Simulation summary

Compound; Symmetry; Method; ε_inf; RI; n_max − n_min; Electronic zero-frequency reflectivity R(0); Electronic dipole polarizability [Å³ per formula unit]
SrIn2Se2S2; Cccm, #66; DFT-HSE06; 5.52; 2.35; 0.360; 0.162; 27.4